Simulation summary

beta-Si3N4 in P63/m, P on N's site, on the 6h site with 3 Si neighbours at a mean 1.74 Å | r²SCAN with HSE06 band edges (remark: a further charge may be stable) | lowest stable defect charge state: -2 e
dissociative attachment of a free electron to HfOBr<sub>2</sub> (gas phase, products HfBr<sub>2</sub>⁻ and O) | PBE0-D3(BJ)//ωB97X-D3(BJ) (remark: not checked against measurements) | 0 K thermochemical limit for the reaction: 5.88 eV
amorphous Al2O3 with 7.2 OH per nm², Mo(CO)6 adsorbed on a full inhibitor layer of acetylacetone (enol) (bound by Hacac + OH* → C5H7O2* + H2O; 3.6 per nm²), less one molecule per cell,, 1.11 nm² cell | transition-state theory on HSE06-D3(BJ)//r²SCAN+rVV10 (remark: not checked against measurements; one patch of a glass that a learned potential made; the slab has a lower form; with estimated vibrations) | activation energy for molecular desorption from the Arrhenius equation at 250 °C: 0.42 eV | log10[k<sub>des</sub>,mol (s⁻¹)] at 150 °C: 11.4 | log10[k<sub>des</sub>,mol (s⁻¹)] at 250 °C: 12.4 | log10[k<sub>des</sub>,mol (s⁻¹)] at 350 °C: 13.0
gas-phase electron-impact dissociative ionization e + FeBr(CO) → Fe(CO)⁺ + Br + 2e | r²SCAN-D4//ωB97X-D3(BJ) (remark: not checked against measurements) | 0 K thermochemical limit for the reaction: 11.37 eV
In,Ta co-doped antipolar orthorhombic Pbca HfO<sub>2</sub> with 12.5% In and 12.5% Ta on the cation sites, no applied stress, one SQS realization with cell contents Hf<sub>24</sub>In<sub>4</sub>Ta<sub>4</sub>O<sub>64</sub> | HSE06 on r²SCAN+rVV10 geometries (remark: not checked against measurements) | highest occupied level relative to that of the polar Pca2_1 phase, aligned at the anions: -0.01 eV | conduction band edge relative to that of the polar Pca21 phase, with levels aligned at the anions: -0.09 eV
4H-SiC in P63mc, Mo on Si's site, 4H polytype, quasi-cubic (k) Si site, charge +2, no free-carrier scattering, 1e20 defects/cm³, averaged over directions | PBEsol (partly with r²SCAN force constants) + T-matrix and Boltzmann transport (remark: the same calculation in r2SCAN missed its lab check on dopants that give free carriers; the defect's scattering is probably a little low; from a small supercell, whose images affect the defect strongly) | lattice thermal conductivity at 300 K with a boundary scattering length of 20 nm: 23.4 W m-1 K-1 | lattice thermal conductivity at 300 K with a boundary scattering length of 100 nm: 46.2 W m-1 K-1 | lattice thermal conductivity at 300 K with a boundary scattering length of 1000 nm: 75.7 W m-1 K-1
N substituting for one Si atom at a depth of 3.3 Å in Ni/Si-terminated NiSi(010), shortest axis b, longest axis c | BEEF-vdW on rescaled rev-vdW-DF2 geometries (remark: the same calculation in rev-vdW-DF2 missed its lab check on pure metals) | reaction energy of N-for-Si substitution by NH<sub>3</sub> gas, with 3/2 H<sub>2</sub>(g) and solid Si as by-products: 3.65 eV | energy of the impurity at this site relative to the same kind of site 5.0 Å deep (negative means more stable here): -0.05 eV
Rh(C<sub>2</sub>H<sub>5</sub>)(CO)<sub>2</sub>* dissociation into Rh(CO)<sub>2</sub>* and C<sub>2</sub>H<sub>5</sub>* on Rh(111) | RPBE//rev-vdW-DF2 (remark: this method puts whole depositions too far uphill) | energy of reaction with all species adsorbed separately: 0.19 eV
bixbyite In<sub>2</sub>O<sub>3</sub> in Ia-3, diffusion of interstitial Fe, path: the lowest for long-range travel, charge +2 | DFT-r2SCAN (remark: a rival form or path lies close; the supercell may bias an open shell's anisotropy; not checked against measurements) | lowest eigenvalue of the saddle-point elastic dipole tensor relative to the orientation-averaged ground state (positive for lattice expansion): 1.6 eV | middle eigenvalue of ΔP = P<sub>saddle</sub> − ⟨P<sub>ground</sub> state⟩, with ⟨ ⟩ the average over orientations (positive for lattice expansion): 4.0 eV | max. principal value of the migration dipole tensor, transition state minus orientational average of the ground state (> 0 for expansion): 6.7 eV
tetragonal (P42/nmc) HfO2 with Ca on 3.12% of the cation sites and compensating vacancies on 1.56% of the O sites, stress-free, one quasi-random Hf31CaO63 cell | r²SCAN+rVV10 | effective coordination of Ca atoms: 6.6 | average first-shell bond length of Ca: 2.325 Å | effective coordination of Hf atoms: 6.6 | average first-shell bond length of Hf: 2.134 Å | effective coordination of O atoms: 3.3 | average first-shell bond length of O: 2.137 Å
dried non-crystalline SiO<sub>2</sub> with strained, surface-exposed Si and free OH at an areal density of 1.4 nm⁻², C atom (bonded to 3 H and C; one of 4 alike) of intact adsorbed Hf(NEtMe)4, adsorption density 0.69 nm⁻² | HSE06 ΔSCF on r²SCAN+rVV10 geometries (remark: not checked against measurements; one small patch, and a learned potential made the glass; the surface is metastable, as it has a lower form; at best metastable, as a reacted form is lower) | C 1s CLS (ref.: C bonded to 3 H and 1 C in gaseous Hf(NMeEt)4): 0.11 eV
tetragonal MoSi<sub>2</sub> in I4/mmm, C11b-type, [110] compression, transverse and shear stresses relaxed | DFT-r2SCAN (remark: past the first instability in r2SCAN) | [001] lateral strain at a longitudinal compressive strain of 16%: 6.4 % | [001] lateral strain at a longitudinal compressive strain of 18%: 8.9 % | [001] lateral strain at a longitudinal compressive strain of 19%: 10.4 % | [001] lateral strain at a longitudinal compressive strain of 20%: 12.5 %